DD-PBE0 on HSE06 geometries run on monoclinic ZrO2 (P21/c), Cl on O's site, charge 0, spin 1/2, on the O site with 3 Zr at a mean 2.09 Å, about C1 symmetry, nucleus: O with 4 Zr at 2.15 to 2.28 Å, 3.77 Å from the atom with the most spin finished: isotropic ¹⁷O hyperfine coupling a = -0.58 MHz, axial ¹⁷O hyperfine coupling b (A∥ = a + 2b) = -2.41 MHz, quadrupole coupling eQVzz/h of ¹⁷O = -0.47 MHz, net spin on the atom (in its Voronoi cell) = 0.023 electrons
PBEsol on HSE06 geometries run on beta-Ga2O3 (C2/m, #12), Al_Ga-V_Ga, charge -1, spin 1, on the Ga site with 4 O at a mean 1.84 Å and the Ga site with 4 O at a mean 1.84 Å, about C2h symmetry, nucleus: O with 2 Ga at 1.97 Å, with the most spin, mean of 2 alike finished: isotropic ¹⁷O hyperfine coupling a = -13.3 MHz, axial ¹⁷O hyperfine coupling b (A∥ = a + 2b) = -54.0 MHz, quadrupole coupling eQVzz/h of ¹⁷O = -10.6 MHz, net spin on the atom (in its Voronoi cell) = 0.748 electrons
DD-PBE0 on HSE06 geometries run on monoclinic HfO2 (P21/c), Ti on Hf's site next to a vacancy of O, charge +1, spin 1/2, on the O site with 3 Hf at a mean 2.08 Å, about C1 symmetry, nucleus: O with 1 Ti at 1.96 Å and 2 Hf at 2.09 to 2.15 Å, 1.96 Å from the atom with the most spin finished: isotropic ¹⁷O hyperfine coupling a = 4.84 MHz, axial ¹⁷O hyperfine coupling b (A∥ = a + 2b) = -1.80 MHz, quadrupole coupling eQVzz/h of ¹⁷O = -1.29 MHz, net spin on the atom (in its Voronoi cell) = 0.000 electrons
HSE run on α-quartz SiO2 (P3_221, #154), B_Si-Sn_Si, charge 0, spin 1/2, about C1 symmetry, nucleus: O with 2 Si at 1.60 to 1.61 Å, 4.34 Å from the atom with the most spin finished: isotropic ¹⁷O hyperfine coupling a = -0.97 MHz, axial ¹⁷O hyperfine coupling b (A∥ = a + 2b) = -3.11 MHz, quadrupole coupling eQVzz/h of ¹⁷O = -5.66 MHz, field-gradient asymmetry η = 0.21, net spin on the atom (in its Voronoi cell) = 0.016 electrons, net p spin on the atom (in its PAW sphere) = 0.014 electrons
PBEsol on HSE06 geometries run on θ-Al2O3, V_Al-V_O, charge +1, spin 1, on the Al site with 4 O at a mean 1.77 Å and the O site with 3 Al at a mean 1.83 Å, about C1 symmetry, nucleus: O with 3 Al at 1.79 to 1.93 Å, 3.07 Å from the atom with the most spin finished: isotropic ¹⁷O hyperfine coupling a = -14.1 MHz, axial ¹⁷O hyperfine coupling b (A∥ = a + 2b) = -34.4 MHz, quadrupole coupling eQVzz/h of ¹⁷O = -5.34 MHz, net spin on the atom (in its Voronoi cell) = 0.434 electrons
DD-PBE0 on HSE06 geometries run on anatase TiO2 (I41/amd), vacancy of Ti, charge -1, spin 1/2, about Cs symmetry, nucleus: O with 2 Ti at 1.79 to 1.82 Å, 2.62 Å from the atom with the most spin, mean of 2 alike (remark: this charge is never the stable one; the state is in doubt) finished: isotropic ¹⁷O hyperfine coupling a = -5.29 MHz, axial ¹⁷O hyperfine coupling b (A∥ = a + 2b) = -1.54 MHz, quadrupole coupling eQVzz/h of ¹⁷O = -0.85 MHz, net spin on the atom (in its Voronoi cell) = 0.008 electrons
PBEsol on HSE06 geometries run on tetragonal SrTiO3 (I4/mcm), Al on Ti's site, charge +1, spin 1, about C1 symmetry, nucleus: O with 1 Al at 1.87 Å, 1 Ti at 2.04 Å and 4 Sr at 2.76 to 2.81 Å, 2.58 Å from the atom with the most spin (remark: some of the distortion may be the host's own) finished: isotropic ¹⁷O hyperfine coupling a = -8.41 MHz, axial ¹⁷O hyperfine coupling b (A∥ = a + 2b) = 10.1 MHz, quadrupole coupling eQVzz/h of ¹⁷O = -0.90 MHz, net spin on the atom (in its Voronoi cell) = 0.259 electrons
HSE run on 4H-SiC (P63mc), O on C's site next to O on C's site, 4H polytype, charge -1, spin 1/2, on the hexagonal site of C and the hexagonal site of C, about C1 symmetry, nucleus: O with 3 Si at 1.74 to 1.93 Å, part of the defect, 3.97 Å from the atom with the most spin finished: isotropic ¹⁷O hyperfine coupling a = -14.0 MHz, axial ¹⁷O hyperfine coupling b (A∥ = a + 2b) = -0.49 MHz, quadrupole coupling eQVzz/h of ¹⁷O = 6.90 MHz, field-gradient asymmetry η = 0.33, net spin on the atom (in its Voronoi cell) = 0.005 electrons, net s spin on the atom (in its PAW sphere) = 0.001 electrons
r2SCAN on HSE06 geometries run on bixbyite In2O3 (Ia-3), Mn on In's site, charge 0, spin 2, on the In site with 6 O at a mean 2.19 Å, about C2 symmetry, nucleus: O with 3 In at 2.10 to 2.18 Å and 1 Mn at 2.30 Å, 2.3 Å from the atom with the most spin, mean of 2 alike (remark: in a test radical the isotropic part was over 25% off the all-electron value) finished: isotropic ¹⁷O hyperfine coupling a = -14.0 MHz, axial ¹⁷O hyperfine coupling b (A∥ = a + 2b) = -2.38 MHz
PBEsol on HSE06 geometries run on wurtzite ZnO (P63mc), Cu on Zn's site next to N on O's site, charge 0, spin 1, about C1 symmetry, nucleus: O with 4 Zn at 1.98 to 1.99 Å, 3.75 Å from the atom with the most spin finished: isotropic ¹⁷O hyperfine coupling a = -2.43 MHz, axial ¹⁷O hyperfine coupling b (A∥ = a + 2b) = -2.44 MHz, quadrupole coupling eQVzz/h of ¹⁷O = -0.34 MHz, net spin on the atom (in its Voronoi cell) = 0.027 electrons
PBEsol on HSE06 geometries run on zircon-type HfSiO4, V_O defect, charge -3, spin 1/2, about Cs symmetry, nucleus: O with 1 Si at 1.78 Å and 2 Hf at 2.05 to 2.17 Å, 3.79 Å from the atom with the most spin, mean of 2 alike (remark: the state is in doubt) finished: isotropic ¹⁷O hyperfine coupling a = -22.0 MHz, axial ¹⁷O hyperfine coupling b (A∥ = a + 2b) = -1.44 MHz, quadrupole coupling eQVzz/h of ¹⁷O = 2.21 MHz, net spin on the atom (in its Voronoi cell) = 0.015 electrons
DD-PBE0 on HSE06 geometries run on InGaZnO4 (P2/m, #10), Ga_Zn-O_i, Ga and Zn ordered in rows, charge 0, spin 1/2, about C1 symmetry, nucleus: O with 2 Ga at 1.82 to 1.88 Å and 1 Zn at 2.05 Å, 2.42 Å from the atom with the most spin (remark: this charge is never the stable one) finished: isotropic ¹⁷O hyperfine coupling a = -23.5 MHz, axial ¹⁷O hyperfine coupling b (A∥ = a + 2b) = -5.70 MHz, quadrupole coupling eQVzz/h of ¹⁷O = 4.14 MHz, net spin on the atom (in its Voronoi cell) = 0.032 electrons
HSE run on HfZrO4 (Pc, #7), O_i defect, polar orthorhombic phase, Hf and Zr in alternate (001) planes, charge -1, spin 1/2, about C1 symmetry, nucleus: O with 2 Hf at 2.02 to 2.10 Å and 1 Zr at 2.24 Å, 3.92 Å from the atom with the most spin (remark: this charge is never the stable one) finished: isotropic ¹⁷O hyperfine coupling a = -2.14 MHz, axial ¹⁷O hyperfine coupling b (A∥ = a + 2b) = -3.10 MHz, quadrupole coupling eQVzz/h of ¹⁷O = 2.04 MHz, field-gradient asymmetry η = 0.24, net spin on the atom (in its Voronoi cell) = 0.016 electrons, net p spin on the atom (in its PAW sphere) = 0.014 electrons
HSE run on alpha-quartz GeO2, V_O defect, charge +1, spin 1/2, about C1 symmetry, nucleus: O with 2 Ge at 1.74 to 1.77 Å, 1.77 Å from the atom with the most spin, the higher in isotropic coupling's size of 2 such (remark: this charge is never the stable one) finished: isotropic ¹⁷O hyperfine coupling a = -106 MHz, axial ¹⁷O hyperfine coupling b (A∥ = a + 2b) = -12.3 MHz, quadrupole coupling eQVzz/h of ¹⁷O = -7.98 MHz, field-gradient asymmetry η = 0.46, net spin on the atom (in its Voronoi cell) = 0.082 electrons, net s spin on the atom (in its PAW sphere) = 0.012 electrons
DD-PBE0 on HSE06 geometries run on C (Fd-3m), O on C's site next to a vacancy of C, charge -1, spin 3/2, about Cs symmetry, nucleus: O with 2 C at 1.42 Å, part of the defect, 2.05 Å from the atom with the most spin (remark: the ground state is unsure) finished: isotropic ¹⁷O hyperfine coupling a = -53.1 MHz, axial ¹⁷O hyperfine coupling b (A∥ = a + 2b) = -6.69 MHz, quadrupole coupling eQVzz/h of ¹⁷O = -11.9 MHz, net spin on the atom (in its Voronoi cell) = 0.136 electrons
PBEsol on HSE06 geometries run on Si2N2O (Cmc2_1, #36), O_N defect, charge 0, spin 1/2, about C1 symmetry, nucleus: O with 2 Si at 1.62 to 1.63 Å, 1.62 Å from the atom with the most spin (remark: this charge is never the stable one) finished: isotropic ¹⁷O hyperfine coupling a = -34.2 MHz, axial ¹⁷O hyperfine coupling b (A∥ = a + 2b) = -14.2 MHz, quadrupole coupling eQVzz/h of ¹⁷O = -4.16 MHz, net spin on the atom (in its Voronoi cell) = 0.090 electrons
DD-PBE0 on HSE06 geometries run on bixbyite Y2O3, N_O defect, charge 0, spin 1/2, about C1 symmetry, nucleus: O with 4 Y at 2.25 to 2.34 Å, 2.95 Å from the atom with the most spin finished: isotropic ¹⁷O hyperfine coupling a = -3.28 MHz, axial ¹⁷O hyperfine coupling b (A∥ = a + 2b) = -2.87 MHz, quadrupole coupling eQVzz/h of ¹⁷O = -0.61 MHz, net spin on the atom (in its Voronoi cell) = 0.015 electrons